Computed values

Crystal; System; Functional; Result
second transition state in the aqueous oxidation of the Si-Ge bond of SiH2-Ge on an edge of a ten-atom cage cut from silicon and capped with H, as on a (100) face, with Si elsewhere (a cluster model of SiGe) by HO2⁻; "3 further explicit waters, etchant at 1 mol/L, multistep oxidation; at this point: Ge-O forms, Si-Ge breaks and O-O breaks"; B3LYP-D4/C-PCM; "Si-Ge distance (bond to the leaving group) 2.904 Å; magnitude of the imaginary frequency 380 cm-1"
third transition state of the Si-Ge bond rupture mechanism in the wet etching of SiGe by aqueous OH⁻ (cluster model Si(GeH3)(OH)2-GeH3); "6 further explicit waters, etchant at 1 mol/L, associative path; at this point: H transfer"; B3LYP-D4/C-PCM; "Si-Ge distance (bond to the leaving group) 4.156 Å; magnitude of the imaginary frequency 1358 cm-1"
Si-Ge bond oxidation intermediate of Si(OH)3-GeH3 (cluster model of SiGe) with H2SO5 in aqueous solution; "3 further explicit waters, etchant at 1 mol/L, its parts already together, multistep oxidation; at this point: adduct"; B3LYP-D4/C-PCM; Si-Ge distance (bond to the leaving group) 2.394 Å
intermediate in the aqueous cleavage of the Si-Ge bond of SiH(GeH3)(OH)-GeH3 (a cluster model of SiGe) by HF with H3O⁺; "3 further explicit waters, etchant at 1 mol/L, its parts already together, associative path; at this point: adduct"; B3LYP-D4/C-PCM; "Si-Ge distance (bond to the leaving group) 2.394 Å; Si-F distance (new bond) 1.707 Å; angle between the new bond and the bond to the leaving group 98 degrees"
first reaction intermediate formed when the HF2⁻ ion cleaves the Si-Ge bond of Si(OH)3-Ge(GeH3)3 (a model cluster for SiGe) in aqueous solution; "3 further explicit waters, etchant at 1 mol/L, associative path; at this point: adduct"; B3LYP-D4/C-PCM; "Si-Ge distance (bond to the leaving group) 2.409 Å; Si-F distance (new bond) 1.811 Å; angle between the new bond and the bond to the leaving group 87 degrees"
the fifth transition state in the aqueous cleavage of the Si-Ge bond of SiF3-Ge(SiH3)3 (a cluster model of SiGe) by F⁻; "3 further explicit waters, etchant at 1 mol/L, associative path; at this point: H transfer"; B3LYP-D4/C-PCM; "Si-Ge distance (bond to the leaving group) 4.807 Å; magnitude of the imaginary frequency 1188 cm-1"
transition state 1 of the reaction in which water, aided by NH3, splits the Si–Ge bond of the SiGe cluster model SiH2(OH)-GeH3 in aqueous solution; "3 further explicit waters, etchant at 1 mol/L, associative path; at this point: Si-O forms and H transfer"; B3LYP-D4/C-PCM; "Si-Ge distance (bond to the leaving group) 2.402 Å; magnitude of the imaginary frequency 812 cm-1; Si-O distance (forming bond) 2.030 Å; angle between the forming bond and the bond to the leaving group 87 degrees"
third transition state in the aqueous oxidation of the Si-Ge bond of SiH2(OH)-GeH3 (a cluster model of SiGe) by H2O2 with F⁻; "3 further explicit waters, etchant at 1 mol/L, its parts already together, multistep oxidation; at this point: Ge-O forms, Si-Ge breaks, O-O breaks and H transfer"; B3LYP-D4/C-PCM; "Si-Ge distance (bond to the leaving group) 2.567 Å; magnitude of the imaginary frequency 463 cm-1"